Computed values

Crystal; Space group; Case; Functional; Nearest-neighbor distance of S at the dislocation core, charge state 0 [angstrom]; Löwdin Q(S), core site, charge state 0 [e]; Lowest-energy site to core center distance (q = 0) [angstrom]; Excess Voronoi volume, in the undecorated dislocation core, of the lowest-energy site for defect charge 0 [%]
silicon carbide; P63mc, #186; substitutional S on the C site at the C-core 30° Shockley partial in the basal plane, 4H polytype, Burgers vector 1/3⟨1-100⟩, line along ⟨11-20⟩, glide plane (0001), core structure: glide set, with its core atoms paired along the line, one defect per 12.3 Å of line; DFT-r2SCAN; 2.08; -0.10; 0.5; -3.6